First-principles data

At the PBEsol level, Hf3ZrO8 in P-42m (+2% uniaxial strain along [001], other dimensions held) shows an energy difference ΔE with respect to the unstrained lattice of 4.013 meV atom⁻¹ and a tension-positive uniaxial stress of 5.688 GPa.
According to PET-OMat-S (machine-learned potential), TaN in P63/mmc (-4.5% biaxial strain in the (0001) plane) has an energy difference ΔE with respect to the unstrained lattice of 101.9 meV atom⁻¹ and a mean in-plane stress (negative in compression) of -36.18 GPa.
According to PET-OMAD-S (machine-learned potential), GeSi2 in C2/c, monoclinic ((001) in-plane biaxial strain of -1.2%) has an energy difference ΔE with respect to the unstrained lattice of 3.575 meV atom⁻¹ and a mean in-plane stress (negative in compression) of -2.315 GPa.
According to PBE, disodium peroxide in P-62m, hexagonal (-2.4% (11-20) biaxial strain, out-of-plane dimension fixed) has an energy difference ΔE with respect to the unstrained lattice of 6.537 meV atom⁻¹ and a mean in-plane stress (negative in compression) of -3.254 GPa.
According to PBEsol, In5AlP3As3 in P3m1, trigonal (+5.4% shear deformation between [11-20] and [1-100]) has an energy difference ΔE with respect to the unstrained lattice of 8.100 meV atom⁻¹ and a shear stress component of 1.843 GPa.
According to PET-MAD-S 1.6 (machine-learned potential), Cu2ZnSnSe4 in I-42m (+0.8% biaxial strain in the (001) plane) has an energy difference ΔE with respect to the unstrained lattice of 0.625 meV atom⁻¹ and a mean in-plane stress (negative in compression) of 0.538 GPa.
According to r2SCAN, Pb4SnS5 in Immm, orthorhombic (+2.25% shear deformation between [100] and [001]) has an energy difference ΔE with respect to the unstrained lattice of 2.536 meV atom⁻¹ and a shear stress component of 1.376 GPa.
According to PET-OMat-S+D3(BJ) (machine-learned potential), Na4TeO5 in P-1, triclinic ((100) in-plane biaxial strain of -3.6%) has an energy difference ΔE with respect to the unstrained lattice of 16.00 meV atom⁻¹ and a mean in-plane stress (negative in compression) of -6.214 GPa.
According to MACE-MPA-0 (machine-learned potential), CdMn2ZnSe4 in Pm, monoclinic ((100) in-plane biaxial strain of -1.5%) has an energy difference ΔE with respect to the unstrained lattice of 2.844 meV atom⁻¹ and a mean in-plane stress (negative in compression) of -1.149 GPa.
At the GFN1-xTB (tight binding) level, W3MoSe8 in Pmm2, orthorhombic ((010) in-plane biaxial strain of -2%) shows an energy difference ΔE with respect to the unstrained lattice of 9.178 meV atom⁻¹ and a mean in-plane stress (negative in compression) of -4.016 GPa.
At the PET-OMAD-S (machine-learned potential) level, willemite-II Si3N4 in I-43d (+2% uniaxial strain along [111]) shows an energy difference ΔE with respect to the unstrained lattice of 5.665 meV atom⁻¹ and a tension-positive uniaxial stress of 9.432 GPa.
According to PBEsol, orthorhombic barium titanium oxide ((001) in-plane biaxial strain of -2.4%) has an energy difference ΔE with respect to the unstrained lattice of 17.76 meV atom⁻¹ and a mean in-plane stress (negative in compression) of -9.364 GPa.
According to PET-OMat-S (machine-learned potential), CaTi2O4 in Cmcm, orthorhombic (-0.8% [010] uniaxial strain) has an energy difference ΔE with respect to the unstrained lattice of 0.396 meV atom⁻¹ and a tension-positive uniaxial stress of -1.536 GPa.
According to SevenNet-0 (machine-learned potential), TiO2 in P6422 (-3% biaxial strain in the (0001) plane, other dimensions held) has an energy difference ΔE with respect to the unstrained lattice of 16.29 meV atom⁻¹ and a mean in-plane stress (negative in compression) of -4.497 GPa.
According to MACE-MPA-0 (machine-learned potential), CuAu-ordered AlInAs2 ((001) in-plane biaxial strain of +2.4%) has an energy difference ΔE with respect to the unstrained lattice of 5.846 meV atom⁻¹ and a mean in-plane stress (negative in compression) of 1.466 GPa.
According to rVV10, GeBiSbTe4 in R3m, rhombohedral ((0001) in-plane biaxial strain of +0.8%) has an energy difference ΔE with respect to the unstrained lattice of 0.855 meV atom⁻¹ and a mean in-plane stress (negative in compression) of 0.491 GPa.